Simulation summary

Crystal & Space group & Functional & Result \\
\hline
BaCaIr$_{2}$N$_{2}$ & P-4m2, No. 115 & DFT (r2SCAN) & elastic constant (C11) 389 GPa; elastic constant (C12) 49.0 GPa; elastic constant (C13) 52.9 GPa; elastic constant (C33) 133 GPa; elastic constant (C44) 32.8 GPa; elastic constant (C66) 27.8 GPa \\
Ru$_{4}$AlSi$_{3}$ & I4/mmm, No. 139 & DFT (r2SCAN) & states at the Fermi level 0.17 per eV per atom \\
KSrI$_{2}$Br & Cmcm, No. 63 & r2SCAN+rVV10 shifted to the HSE06 gap & refractive index at 589 nm (along a) 1.87; refractive index at 589 nm (along b) 1.86; refractive index at 589 nm (along c) 1.83 \\
C$_{20}$H$_{6}$F$_{10}$N$_{2}$O$_{2}$ & P-1, No. 2 & r2SCAN+rVV10 & mean Bader charge (C) 0.52 e; mean Bader charge (H) 0.22 e; mean Bader charge (O) -1.23 e; mean Bader charge (N) -1.33 e; mean Bader charge (F) -0.67 e \\
In$_{2}$BiSe & I4$_{1}$/amd, No. 141 & r2SCAN+rVV10 & plasma frequency 5.06 eV; rms Fermi velocity 9.58 ×10⁵ m/s; resistivity times mean free path 19.6 ×10⁻¹⁶ Ω m²; lowest plasma frequency 4.72 eV; highest plasma frequency 5.22 eV; resistivity times mean free path along best axis 18.0 ×10⁻¹⁶ Ω m² \\
FeBr3 & R-3 & r2SCAN+U+rVV10 shifted to the HSE06 gap & refractive index at long wavelengths 2.32; electronic permittivity 5.37; refractive index at 589 nm 2.74; birefringence at long wavelengths 0.121; birefringence at 589 nm 0.311; onset of direct absorption at 1 per μm 2.36 eV \\
ScMnZn$_{11}$ & C2/m, No. 12 & DFT (r2SCAN) & plasma frequency 3.47 eV; rms Fermi velocity 5.42 ×10⁵ m/s; resistivity times mean free path 24.4 ×10⁻¹⁶ Ω m²; lowest plasma frequency 3.08 eV; highest plasma frequency 4.00 eV; resistivity times mean free path along best axis 19.8 ×10⁻¹⁶ Ω m² \\
C$_{26}$H$_{31}$NO$_{3}$ & P1, No. 1 & r2SCAN+rVV10 & electron density of states mass 5.5 m_e; effective density of conduction states at 300 K 3.2e+20 per cm³; distance to the next conduction band 0.08 eV; hole mass 26 m_e; hole density of states mass 14 m_e; effective density of valence states at 300 K 1.3e+21 per cm³ \\
MnAu6In & P4/mmm & DFT (r2SCAN) & magnetic moment 0.0 μB/atom \\
Rb2ZrCl2F4 & C2/m & DFT (r2SCAN) & mean Bader charge (Rb) 0.90 e; mean Bader charge (Zr) 2.76 e; mean Bader charge (Cl) -0.74 e; mean Bader charge (F) -0.77 e \\
Ba$_{2}$AcPuO$_{6}$ & P2$_{1}$/c, No. 14 & r2SCAN+U & volume 18 Å³/atom \\
Au$_{4}$SnBi & F-43m, No. 216 & DFT (r2SCAN) & shear modulus 15.1 GPa; Young's modulus 43.3 GPa; Poisson ratio 0.43; density 14.6 g/cm³; hydrostatic bulk modulus 105 GPa; universal anisotropy index 0.19 \\
Y$_{4}$Ru$_{3}$Rh & P4/mmm, No. 123 & DFT (r2SCAN) & mean interband ε2 from 800 to 2500 nm 15 \\
Sr2InMoO6 & P21/c & r2SCAN+U & shear modulus 70.1 GPa; Young's modulus 183 GPa; Poisson ratio 0.30; density 6.03 g/cm³; hydrostatic bulk modulus 156 GPa; universal anisotropy index 0.08 \\
K$_{3}$PuO$_{4}$(OH)$_{2}$·2H$_{2}$O & P2$_{1}$/c, No. 14 & r2SCAN+U & magnetic moment 0.1 μB/atom \\
CaMnNiP₂ & I4̄m2 & DFT (r2SCAN) & magnetic moment 0.7 μB/atom \\